Calculated properties

Formula  Space group  Case  Method  Remark  Result
YTe (yttrium telluride)  P6₃/mmc  -  r2SCAN meta-GGA  -  E_form -1.54 eV/atom
geikielite (MgO₃Ti)  -  -  r2SCAN+U  -  net magnetic moment μ 0.00 μ_B/atom
HoLuS₃ (holmium lutetium sulfide)  R3  -  r2SCAN meta-GGA  4f moments left out  net magnetic moment μ 0.00 μ_B/atom
CLa₂N₂O₄Si  P2₁/c  -  r2SCAN meta-GGA  -  ρ_calc 5.06 g/cm3; energy above the convex hull of competing phases -26 meV atom⁻¹; atomisation energy per atom 6.72 eV/atom
Sr₃Ca₃Mn₄O₁₄ (strontium calcium manganese oxide)  Cm  -  r2SCAN meta-GGA  -  net magnetic moment μ 0.00 μ_B/atom
perovskite NaO₃Os  -  element: Os  PBEsol+U+V  -  average Hubbard interaction ⟨U⟩ by the linear-response (LR) method 4.84 eV; mean linear-response V (metal–ligand) 1.40 eV; d character of the VBM (PBEsol+U+V) 33 %
ISbSe  C2/m  -  diffusion Monte Carlo on cohesion (with LDA's fixed nodes, against r2SCAN+rVV10)  -  diffusion Monte Carlo correction to the cohesive energy -0.21 eV/atom
La-Pd-Pb compound LaPd₃Pb₂  P6/mmm  -  r2SCAN meta-GGA  -  ρ_calc 10.70 g/cm3; atomisation energy per atom 4.06 eV/atom; density of states at the Fermi energy 0.85 per eV per atom
K₂NiF₆ (potassium nickel fluoride)  Fm3̄m  -  r2SCAN+rVV10  -  volume per atom 13.9 Å³ per atom
LiCuS (lithium copper sulfide)  Pnma  -  HSE06 hybrid DFT  -  calculated minimum direct band gap 2.05 eV
C₄Cl₆N₂  P2/m  -  r2SCAN+D4  -  E_form -0.04 eV/atom
As₂Cs₂Sb  Fmmm  -  r2SCAN meta-GGA  -  ρ_calc 4.09 g/cm3; energy above the convex hull of competing phases 12 meV atom⁻¹; atomisation energy per atom 2.49 eV/atom